At the GGA-PBEsol level, Ti4Mn4Al (Pmma) shows a calculated density of 6.19 g/cc, an energy above the convex hull of competing phases of 57 meV atom⁻¹ and a DOS(EF) of 0.86 per eV per atom.

At the r²SCAN+rVV10 level, La₂Co₂S₅ (No. 62) shows a calculated density of 4.83 g/cc, an energy above the convex hull of competing phases of 54 meV atom⁻¹ and an E_coh of 5.33 eV atom⁻¹.

According to r²SCAN+rVV10, CuRu₂OI₆ (No. 7) has a calculated density of 6.00 g/cc, an energy above the convex hull of competing phases of 62 meV atom⁻¹, an E_coh of 3.17 eV atom⁻¹ and a DOS(EF) of 0.44 per eV per atom.

At the r²SCAN level, Ba₂AgTaO₅ (No. 146) shows a calculated density of 6.83 g/cc, an energy above the convex hull of competing phases of 42 meV atom⁻¹ and an E_coh of 5.92 eV atom⁻¹.

According to r²SCAN, Ga₇RuO₇ (No. 14) (NM calculation) has a calculated density of 6.99 g/cc, an E_coh of 4.73 eV atom⁻¹ and a DOS(EF) of 0.094 per eV per atom.

According to r²SCAN, La₃Y₂Si₅ (No. 12) has a calculated density of 5.01 g/cc, an energy above the convex hull of competing phases of 8 meV atom⁻¹, an E_coh of 5.17 eV atom⁻¹ and a DOS(EF) of 0.56 per eV per atom.

At the r²SCAN+U level, BaLaCoRuO6 (P-1) shows a calculated density of 6.73 g/cc and an energy above the convex hull of competing phases of 39 meV atom⁻¹.

According to r²SCAN+rVV10, YMnTe₃ (No. 2) has a calculated density of 5.04 g/cc, an energy above the convex hull of competing phases of 112 meV atom⁻¹ and an E_coh of 4.03 eV atom⁻¹.